Computed values

Calculations on VWAl in P3m1, #156 with r²SCAN-L yield a near-Fermi-level density of states (DOS, window half-width ≈ 0.2 eV) of 0.395 states/eV per atom and a mean carrier speed at the Fermi energy of 4.266 10⁵ m/s.
Calculations on Rb4Au2O (010) in C2/m, #12 (4.3 Å slab) with PBEsol yield a valence band maximum below the vacuum level of 2.44 eV.
With LMBJ, we obtain for AgZnPS2O2 in C2 (remark: doubtful) a hole conductivity effective mass (directional harmonic mean) of 1.250 m_0.
Calculations on a two-dimensional (2D) nanosheet of SnGeSe3 in P21/c, #14 (2L) with rVV10 yield an electron effective mass m* of 1.18 m_0.